Relaxed structures from a DFT study of Al on Hf's site next to Si on Hf's site in HfZrO4 (Pc); polar orthorhombic phase, Hf and Zr in alternate (001) planes

They can include metastable forms, forms that only their symmetry keeps from distorting, and reference structures, such as a clean host or a free molecule. Many lattices were held, and may come from another functional. Learned potentials proposed many of the starting structures, and made any amorphous part.

A supercell with the defect (1 Al, 14 Hf, 64 O, 1 Si and 16 Zr atoms, charge -1), relaxed in r2SCAN:
96
Lattice="10.5309 0 -0.0159 -0.0154 5.0511 10.1562 5.2654 -10.1022 -0.008" pbc="T T T"
Hf 5.438 -8.915 0.003
Hf 10.703 -8.948 -0.012
Hf 8.069 -6.262 0
Hf 5.438 -3.869 -0.005
Hf 10.698 -3.879 0.015
Hf 8.096 -1.19 0.036
O 6.697 -5.276 1.233
O 4.054 -4.89 1.228
O 4.078 0.135 1.223
O 11.948 -5.265 1.27
O 1.421 -0.234 1.269
O 6.696 -0.203 1.294
O 9.328 0.167 1.281
O 9.331 -4.877 1.39
O 8.616 -7.313 1.727
O 3.364 -2.267 1.699
O 5.941 -7.952 1.809
O 11.221 -7.952 1.763
O 13.811 -7.259 1.784
O 5.984 -2.884 1.751
O 11.227 -2.87 1.768
O 8.572 -2.224 1.799
Zr 5.057 -6.253 2.528
Zr 10.361 -6.327 2.549
Zr 12.977 -3.865 2.526
Zr 10.325 -1.212 2.549
Zr 2.464 1.117 2.485
Zr 7.669 -3.959 2.617
Zr 5.1 -1.19 2.598
Zr 7.692 1.165 2.59
O 3.618 -0.064 3.636
O 6.202 -5.042 3.671
O 3.666 -4.955 3.814
O 9.029 0.109 3.847
O 11.559 -5.225 3.856
O 1.089 -0.119 3.854
O 6.335 -0.111 3.91
O 8.786 -5.525 3.993
O 7.274 -7.827 4.336
O 9.895 -7.693 4.31
O 15.07 -7.266 4.342
O 7.153 -2.84 4.337
O 12.402 -2.811 4.299
O 4.498 -2.273 4.328
O 9.712 -2.344 4.281
O 7.166 2.175 4.391
Si 8.537 -6.934 4.871
Hf 13.285 -6.262 5.097
Hf 5.419 -3.896 5.117
Hf 2.811 -1.176 5.086
Hf 8.022 -1.195 5.114
Hf 10.701 1.215 5.119
Hf 10.732 -3.828 5.169
Al 5.709 1.18 5.259
O 4.22 0.242 6.179
O 14.56 -4.833 6.342
O 6.765 -0.072 6.349
O 12.055 -0.107 6.349
O 6.606 -5.171 6.378
O 12.006 -5.185 6.363
O 9.391 0.204 6.362
O 9.435 -4.705 6.452
O 3.356 2.952 6.525
O 6.034 -2.757 6.827
O 11.336 -2.764 6.843
O 6.008 2.245 6.811
O 3.384 -2.138 6.893
O 8.625 -2.137 6.887
O 0.739 2.196 6.901
O 8.646 2.889 6.875
Zr 7.74 -3.911 7.55
Zr 10.402 -6.18 7.575
Zr 15.689 -6.183 7.575
Zr 13.063 -3.829 7.639
Zr 10.391 -1.157 7.643
Zr 5.138 -1.108 7.556
Zr 2.533 1.256 7.592
Zr 7.768 1.241 7.654
O 3.836 0.174 8.837
O 6.495 -5.229 8.915
O 11.75 -5.229 8.894
O 9.103 -4.895 8.898
O 14.4 -4.866 8.904
O 6.478 -0.157 8.889
O 11.765 -0.161 8.893
O 9.115 0.192 8.954
O 4.452 2.771 9.24
O 7.16 -2.859 9.425
O 12.429 -2.854 9.421
O 4.529 -2.193 9.425
O 9.817 -2.203 9.408
O 1.875 2.206 9.379
O 7.13 2.232 9.41
O 9.789 2.84 9.434
Hf 13.33 -1.175 10.128
Hf 2.798 3.861 10.147

A supercell with the defect (1 Al, 14 Hf, 64 O, 1 Si and 16 Zr atoms, charge -1), relaxed in HSE06:
96
Lattice="10.5309 0 -0.0159 -0.0154 5.0511 10.1562 5.2654 -10.1022 -0.008" pbc="T T T"
Hf 5.436 -8.908 0.011
Hf 10.703 -8.942 -0.004
Hf 8.067 -6.269 0.011
Hf 5.434 -3.862 0
Hf 10.695 -3.875 0.024
Hf 2.811 -1.195 -0.001
Hf 8.098 -1.196 0.045
O 6.703 -5.266 1.234
O 4.063 -4.902 1.225
O 4.087 0.127 1.226
O 11.958 -5.252 1.273
O 1.431 -0.222 1.272
O 6.705 -0.191 1.296
O 9.34 0.154 1.282
O 9.336 -4.887 1.397
O 8.624 -7.328 1.719
O 5.992 -2.871 1.741
O 3.372 -2.28 1.69
O 5.953 -7.936 1.798
O 11.23 -7.935 1.756
O 13.826 -7.276 1.767
O 11.234 -2.856 1.76
O 8.58 -2.236 1.789
Zr 5.047 -6.254 2.536
Zr 12.97 -3.862 2.532
Zr 2.459 1.115 2.489
Zr 10.354 -6.326 2.561
Zr 7.654 -3.954 2.611
Zr 5.095 -1.188 2.603
Zr 10.321 -1.213 2.559
Zr 7.687 1.169 2.594
O 3.599 -0.085 3.628
O 6.177 -5.018 3.664
O 3.633 -4.987 3.796
O 1.069 -0.102 3.846
O 9.006 0.092 3.84
O 11.528 -5.201 3.853
O 6.321 -0.101 3.905
O 8.768 -5.548 3.984
O 7.28 -7.839 4.331
O 9.896 -7.701 4.302
O 15.073 -7.278 4.332
O 7.157 -2.832 4.323
O 12.403 -2.802 4.291
O 4.497 -2.285 4.315
O 9.717 -2.344 4.279
O 12.433 -7.914 4.365
Si 8.541 -6.948 4.868
Hf 13.288 -6.27 5.109
Hf 5.434 -3.882 5.136
Hf 2.822 -1.184 5.096
Hf 8.025 -1.202 5.124
Hf 10.706 1.218 5.131
Hf 10.738 -3.813 5.186
Al 5.715 1.181 5.261
O 4.235 0.226 6.183
O 14.572 -4.842 6.341
O 12.071 -0.098 6.349
O 12.017 -5.174 6.365
O 6.606 -5.149 6.401
O 6.783 -0.062 6.352
O 9.405 0.195 6.366
O 9.448 -4.711 6.461
O 3.363 2.939 6.519
O 6.061 -2.73 6.813
O 11.354 -2.749 6.842
O 6.022 2.26 6.802
O 3.405 -2.157 6.881
O 8.645 -2.152 6.877
O 0.75 2.21 6.895
O 8.662 2.875 6.868
Zr 10.4 -6.18 7.58
Zr 15.688 -6.184 7.585
Zr 7.744 -3.907 7.565
Zr 13.064 -3.829 7.645
Zr 5.139 -1.106 7.562
Zr 2.525 1.258 7.602
Zr 10.389 -1.159 7.652
Zr 7.766 1.246 7.663
O 3.82 0.162 8.831
O 6.482 -5.219 8.922
O 11.736 -5.215 8.891
O 9.091 -4.907 8.9
O 14.388 -4.876 8.903
O 6.464 -0.14 8.886
O 11.75 -0.149 8.893
O 9.102 0.18 8.955
O 4.445 2.762 9.226
O 7.155 -2.849 9.413
O 12.425 -2.845 9.408
O 4.525 -2.201 9.408
O 9.81 -2.212 9.397
O 1.868 2.214 9.37
O 7.124 2.243 9.399
O 9.781 2.831 9.422
Hf 13.33 -1.179 10.133

A supercell with the defect (1 Al, 14 Hf, 64 O, 1 Si and 16 Zr atoms, charge -1), relaxed in PBEsol:
96
Lattice="10.5309 0 -0.0159 -0.0154 5.0511 10.1562 5.2654 -10.1022 -0.008" pbc="T T T"
Hf 5.44 -8.914 0.001
Hf 10.704 -8.947 -0.013
Hf 8.07 -6.262 -0.002
Hf 5.438 -3.871 -0.008
Hf 10.7 -3.88 0.012
Hf 8.098 -1.191 0.035
O 6.69 -5.279 1.237
O 4.048 -4.887 1.235
O 4.075 0.135 1.229
O 11.943 -5.266 1.275
O 1.417 -0.235 1.273
O 6.693 -0.203 1.298
O 9.325 0.17 1.286
O 9.326 -4.876 1.388
O 8.618 -7.314 1.727
O 3.361 -2.265 1.706
O 11.223 -7.951 1.764
O 5.944 -7.95 1.807
O 13.813 -7.259 1.783
O 5.983 -2.884 1.752
O 11.227 -2.871 1.77
O 8.574 -2.222 1.803
Zr 5.053 -6.251 2.524
Zr 10.36 -6.321 2.543
Zr 12.972 -3.869 2.524
Zr 10.324 -1.208 2.546
Zr 2.464 1.115 2.483
Zr 7.663 -3.961 2.611
Zr 5.097 -1.189 2.594
Zr 7.693 1.162 2.585
O 3.629 -0.052 3.642
O 6.203 -5.045 3.671
O 3.67 -4.948 3.818
O 9.038 0.116 3.849
O 11.564 -5.226 3.857
O 1.097 -0.123 3.854
O 6.346 -0.12 3.908
O 8.785 -5.509 3.976
O 7.269 -7.834 4.332
O 9.903 -7.676 4.304
O 15.072 -7.261 4.338
O 7.158 -2.848 4.335
O 12.407 -2.818 4.299
O 4.502 -2.264 4.327
O 9.72 -2.329 4.284
O 7.173 2.17 4.385
Si 8.532 -6.923 4.873
Hf 13.286 -6.263 5.096
Hf 5.415 -3.895 5.114
Hf 2.809 -1.174 5.081
Hf 8.023 -1.196 5.109
Hf 10.697 1.213 5.115
Hf 10.732 -3.827 5.169
Al 5.707 1.18 5.258
O 4.207 0.242 6.19
O 14.558 -4.834 6.349
O 6.602 -5.172 6.383
O 12.004 -5.186 6.369
O 6.759 -0.08 6.357
O 12.043 -0.116 6.354
O 9.383 0.205 6.368
O 9.43 -4.715 6.451
O 3.356 2.944 6.537
O 6.037 -2.757 6.827
O 11.335 -2.77 6.849
O 6.012 2.248 6.818
O 3.384 -2.14 6.892
O 8.628 -2.143 6.886
O 0.739 2.196 6.899
O 8.649 2.886 6.875
Zr 7.735 -3.913 7.549
Zr 10.4 -6.177 7.577
Zr 15.686 -6.182 7.575
Zr 13.059 -3.831 7.638
Zr 10.386 -1.156 7.64
Zr 5.134 -1.109 7.555
Zr 2.525 1.247 7.588
Zr 7.765 1.238 7.653
O 3.837 0.178 8.841
O 6.497 -5.231 8.917
O 11.752 -5.231 8.897
O 9.104 -4.89 8.899
O 14.4 -4.865 8.907
O 6.478 -0.16 8.891
O 11.766 -0.164 8.894
O 9.115 0.192 8.952
O 4.459 2.781 9.247
O 7.162 -2.863 9.419
O 12.432 -2.86 9.421
O 4.531 -2.189 9.42
O 9.819 -2.198 9.406
O 1.879 2.2 9.376
O 7.135 2.225 9.412
O 9.792 2.845 9.432
Hf 13.331 -1.175 10.125
Hf 2.8 3.86 10.146

A supercell with the defect (1 Al, 14 Hf, 64 O, 1 Si and 16 Zr atoms, charge -1), relaxed in RPBE:
96
Lattice="10.5309 0 -0.0159 -0.0154 5.0511 10.1562 5.2654 -10.1022 -0.008" pbc="T T T"
Hf 5.442 -8.916 -0.006
Hf 8.071 -6.26 -0.011
Hf 10.704 -3.881 0.005
Hf 8.098 -1.188 0.026
O 6.686 -5.286 1.234
O 4.042 -4.876 1.233
O 4.064 0.148 1.225
O 11.935 -5.275 1.269
O 1.408 -0.243 1.267
O 6.683 -0.212 1.294
O 9.313 0.185 1.28
O 9.322 -4.862 1.39
O 8.606 -7.301 1.742
O 3.354 -2.253 1.725
O 5.932 -7.963 1.827
O 11.211 -7.96 1.777
O 13.798 -7.243 1.81
O 5.978 -2.89 1.77
O 11.222 -2.879 1.785
O 8.564 -2.21 1.821
Zr 5.063 -6.25 2.518
Zr 10.359 -6.323 2.54
Zr 12.978 -3.871 2.519
Zr 10.327 -1.205 2.535
Zr 2.467 1.119 2.482
Zr 7.673 -3.961 2.615
Zr 5.101 -1.183 2.588
Zr 7.691 1.164 2.582
O 6.23 -5.075 3.675
O 3.65 -0.022 3.652
O 11.583 -5.247 3.849
O 3.692 -4.926 3.818
O 1.113 -0.135 3.849
O 9.055 0.135 3.842
O 6.354 -0.13 3.906
O 8.804 -5.482 3.997
O 7.268 -7.812 4.34
O 9.902 -7.661 4.324
O 12.414 -2.835 4.314
O 9.726 -2.32 4.287
O 4.516 -2.249 4.342
O 15.077 -7.244 4.354
O 7.17 -2.867 4.359
O 7.174 2.15 4.409
Si 8.529 -6.903 4.885
Hf 13.284 -6.261 5.083
Hf 5.411 -3.91 5.1
Hf 2.81 -1.173 5.071
Hf 8.023 -1.189 5.099
Hf 10.696 1.213 5.102
Hf 10.717 -3.844 5.152
Al 5.692 1.175 5.259
O 4.191 0.256 6.189
O 14.546 -4.828 6.342
O 6.737 -0.098 6.349
O 12.027 -0.131 6.345
O 6.609 -5.206 6.352
O 11.987 -5.203 6.361
O 9.41 -4.719 6.438
O 9.366 0.212 6.356
O 3.34 2.955 6.551
O 5.989 2.226 6.836
O 6.005 -2.793 6.859
O 11.31 -2.79 6.859
O 3.362 -2.125 6.914
O 8.606 -2.133 6.902
O 0.724 2.177 6.916
O 8.63 2.897 6.893
Zr 7.729 -3.924 7.533
Zr 10.397 -6.181 7.572
Zr 15.687 -6.186 7.563
Zr 13.054 -3.836 7.628
Zr 10.383 -1.156 7.627
Zr 5.133 -1.115 7.553
Zr 2.529 1.234 7.573
Zr 7.76 1.232 7.639
O 3.85 0.192 8.835
O 6.506 -5.246 8.899
O 11.761 -5.247 8.889
O 9.112 -4.877 8.889
O 14.41 -4.851 8.895
O 6.49 -0.178 8.884
O 11.777 -0.18 8.881
O 9.125 0.208 8.942
O 4.477 2.798 9.269
O 7.178 -2.881 9.435
O 12.449 -2.878 9.436
O 4.548 -2.17 9.445
O 9.835 -2.18 9.42
O 1.898 2.184 9.385
O 7.153 2.208 9.423
O 9.811 2.864 9.451
Hf 10.688 -3.897 10.134
Hf 13.33 -1.174 10.122
Hf 5.428 1.178 10.146
Hf 2.8 3.86 10.14
